First-principles data

We ran PET-OMat-S (machine-learned potential) on Ir2Co5 in R-3m and found that its lowest q = 0 optical phonon frequency ν_opt (minus sign if imaginary) is 48.15 1/cm.
When Ir3Ni3Cd2 in Pmmm, #47 is calculated with MACE-MPA-0 (machine-learned potential), the lowest q = 0 optical phonon frequency ν_opt (minus sign if imaginary) is 45.19 1/cm.
We ran PET-OMat-S (machine-learned potential) on Al7P2NSb4 in R3m, #160 and found that its lowest q = 0 optical phonon frequency ν_opt (minus sign if imaginary) is -129.5 1/cm.
When Au3AlSbP in P21/m, #11 is calculated with PET-MAD-S 1.6 (machine-learned potential), the lowest q = 0 optical phonon frequency ν_opt (minus sign if imaginary) is 17.12 1/cm.
We ran MACE-MPA-0+D3(BJ) (machine-learned potential) on Na2H4GaO4Cl in P4/nmm, #129 and found that its lowest q = 0 optical phonon frequency ν_opt (minus sign if imaginary) is 49.02 1/cm.
We ran HSE06 on RuPd3Pt2Si3 in Amm2, #38 and found that its lowest q = 0 optical phonon frequency ν_opt (minus sign if imaginary) is 56.24 1/cm.
We ran r²SCAN+D3(BJ) on C18H16S2 in P21/c, #14 (at 4.5 GPa) and found that its lowest q = 0 optical phonon frequency ν_opt (minus sign if imaginary) is 56.52 1/cm.
We ran SevenNet-l3i5 (machine-learned potential) on Bi2STeH2 in P-3m1, #164 and found that its lowest q = 0 optical phonon frequency ν_opt (minus sign if imaginary) is -54.25 1/cm.
We ran MACE-MPA-0 (machine-learned potential) on Mn7Fe in Fm-3m and found that its lowest q = 0 optical phonon frequency ν_opt (minus sign if imaginary) is -52.70 1/cm.
When WZ InP is calculated with LDA, the lowest q = 0 optical phonon frequency ν_opt (minus sign if imaginary) is 51.69 1/cm.
When SrCd2As2 in P-3m1 (+0.8% uniaxial strain along [0001]) is calculated with SevenNet-0 (machine-learned potential), the lowest q = 0 optical phonon frequency ν_opt (minus sign if imaginary) is 51.48 1/cm.
We ran MACE-MPA-0 (machine-learned potential) on FeIr4AgGa2 in P4/mmm, #123 (remark: doubtful: it relaxed to a cell whose proportions differ from the given one's by over 8%) and found that its lowest q = 0 optical phonon frequency ν_opt (minus sign if imaginary) is 72.27 1/cm.
We ran MACE-MPA-0 (machine-learned potential) on CoGaGe in Pnma, #62 and found that its lowest q = 0 optical phonon frequency ν_opt (minus sign if imaginary) is 64.64 1/cm.
When Mo2S2SeTe in P3m1, #156 (biaxially strained by -2% in the (0001) plane) is calculated with rev-vdW-DF2, the lowest q = 0 optical phonon frequency ν_opt (minus sign if imaginary) is 29.74 1/cm.
We ran SevenNet-l3i5 (machine-learned potential) on Ru4Au5 in I4/mmm, #139 and found that its lowest q = 0 optical phonon frequency ν_opt (minus sign if imaginary) is 41.10 1/cm.
We ran PET-OMat-S (machine-learned potential) on InB5PSb5 in P3m1 and found that its lowest q = 0 optical phonon frequency ν_opt (minus sign if imaginary) is 23.15 1/cm.
We ran PET-MAD-S 1.6 (machine-learned potential) on ScRu2P2 in I4/mmm, #139 and found that its lowest q = 0 optical phonon frequency ν_opt (minus sign if imaginary) is 148.7 1/cm.
We ran SevenNet-0 (machine-learned potential) on In6Rh2Pt in P-3m1, #164 and found that its lowest q = 0 optical phonon frequency ν_opt (minus sign if imaginary) is 25.97 1/cm.
We ran PET-MAD-S 1.6 (machine-learned potential) on Sr2Zn3Cd5 in P-4m2, #115 and found that its lowest q = 0 optical phonon frequency ν_opt (minus sign if imaginary) is 43.20 1/cm.
We ran PBEsol on CaLaScCu6 in P6/mmm and found that its lowest q = 0 optical phonon frequency ν_opt (minus sign if imaginary) is -45.33 1/cm.
When HfNi4Au in F-43m, #216 is calculated with PBEsol, the lowest q = 0 optical phonon frequency ν_opt (minus sign if imaginary) is 123.6 1/cm.
When Hf3AuN in Pm-3m, #221 is calculated with rVV10, the lowest q = 0 optical phonon frequency ν_opt (minus sign if imaginary) is 79.18 1/cm.
When BaCu2GeS4 in I-42m is calculated with MACE-MPA-0 (machine-learned potential), the lowest q = 0 optical phonon frequency ν_opt (minus sign if imaginary) is 43.12 1/cm.
We ran PET-OMat-S (machine-learned potential) on Ag2In2S3Te in C2, #5 and found that its lowest q = 0 optical phonon frequency ν_opt (minus sign if imaginary) is 30.00 1/cm.
We ran PET-OMat-S (machine-learned potential) on Nb4Co3Ni3Ga2 in Pm, #6 and found that its lowest q = 0 optical phonon frequency ν_opt (minus sign if imaginary) is 63.83 1/cm.
We ran r2SCAN on CsSrSb in P63/mmc, #194 and found that its lowest q = 0 optical phonon frequency ν_opt (minus sign if imaginary) is 51.59 1/cm.
We ran PBEsol on BaTiP2 in R-3m and found that its lowest q = 0 optical phonon frequency ν_opt (minus sign if imaginary) is 113.8 1/cm.
When Y5CSe4 in I4/m is calculated with SevenNet-0 (machine-learned potential), the lowest q = 0 optical phonon frequency ν_opt (minus sign if imaginary) is -94.84 1/cm.
We ran PET-OMat-S (machine-learned potential) on NbCoCu4 in F-43m, #216 and found that its lowest q = 0 optical phonon frequency ν_opt (minus sign if imaginary) is 79.06 1/cm.
When Mn5Si2Al in I4/mmm, #139 is calculated with MACE-MPA-0 (machine-learned potential), the lowest q = 0 optical phonon frequency ν_opt (minus sign if imaginary) is 99.75 1/cm.
When BNH2 in P43212 (at 1 GPa) is calculated with r²SCAN+D3(BJ), the lowest q = 0 optical phonon frequency ν_opt (minus sign if imaginary) is 59.85 1/cm.
When MgCd2ZnTe4 in P3m1 is calculated with PET-OMAD-S (machine-learned potential), the lowest q = 0 optical phonon frequency ν_opt (minus sign if imaginary) is 24.49 1/cm.